Calculated properties

tetragonal Al₄P₅Si₇ (P4̄m2, #115); PBEsol, Reuss's bound at 300 K; B_R (300 K, PBEsol) 86.9 GPa
tetragonal CeO₄Se₂Th₂ (I4/mmm, #139); DFT-r2SCAN; heat of formation -3.39 eV atom⁻¹
monoclinic MgNa₂SnTe₄ (Pc, #7); r²SCAN+rVV10; net magnetization 0.00 μB per atom
Tl2Cu2TiTe4 (C2/m); r²SCAN+rVV10; net magnetization 0.00 μB per atom
tetragonal Be₂Ga₂La (I4/mmm, #139); DFT-r2SCAN; r2SCAN electron-phonon resistivity at 300 K in the lowest-resistivity direction 17.32 μΩ-cm; resistivity ratio of the least conductive to the most conductive direction at the r2SCAN level 1.06; phonon-limited resistivity at 77 K from the Ziman formula (r2SCAN) 2.78 μΩ-cm; temperature coefficient of resistivity (TCR) due to electron-phonon scattering at 300 K, calculated with r2SCAN 0.38 % per K; r2SCAN Drude scattering time τ at 300 K 9.6 fs; intraband plasma energy at the r2SCAN level 5.36 eV
Be7GeN6 (R-3m); DFT-r2SCAN; volume 7.7 Å³/atom
monoclinic C₄CaN₄S₄Zn (C2, #5); DFT-r2SCAN; ρ_calc 2.00 g/cm3; ΔE vs. competing phases 293 meV/atom; E_coh per atom 4.85 eV atom⁻¹
SnGeF4 (P21); optB86b-vdW; volume 16.7 Å³/atom